| formula | symmetry | method | remark | result |
|---|---|---|---|---|
| CsRbLi2Zn2O4 | C222 | PBEsol | doubtful | hole mass (harmonic mean over directions) 2.171 m_e |
| K2AlGaSe4 | I-4 | PBEsol | - | hole mass (harmonic mean over directions) 0.605 m_e; highest zone-centre vibration of the computed cell 365.0 cm⁻¹; energy of mixing from KGaSe2 and KAlSe2 in the I-42d structure 0.289 meV/atom |
| Cs2NaLiS2 | P-4m2 | r²SCAN | - | hole mass (harmonic mean over directions) 1.336 m_e |
| Ba2OsBiO6 | R-3 | mBEEF | not the ground state | hole mass (harmonic mean over directions) 2.188 m_e; largest spin moment on one atom 2.099 μB |
| Sr3SSe2 | P-3m1 | TASK | - | hole mass (harmonic mean over directions) 0.624 m_e |
| InGeSbI6 | P312 | r2SCAN+SOC | - | hole mass (harmonic mean over directions) 0.294 m_e |
| Ag3SO4F | P-43m | r2SCAN+D4 | - | hole mass (harmonic mean over directions) 1.346 m_e |
| Zn4STe3 | P3m1 | PBEsol | - | hole mass (harmonic mean over directions) 0.220 m_e; shear modulus (Hill average) 24.46 GPa; Young's modulus (Hill average) 63.79 GPa; elastic constant C11 87.58 GPa; elastic constant C12 39.75 GPa |
| Cd2ThS4 | Cmmm | r²SCAN | - | hole mass (harmonic mean over directions) 0.514 m_e |
| Pb2Sn2CdTe5 | P3m1 | r2SCAN+SOC | - | hole mass (harmonic mean over directions) 0.460 m_e |
| K2NaP | F-43m | r²SCAN | - | hole mass (harmonic mean over directions) 0.601 m_e |
| Ba4BiSbO8 | Cmmm | r2SCAN+D3(BJ) | - | hole mass (harmonic mean over directions) 0.992 m_e |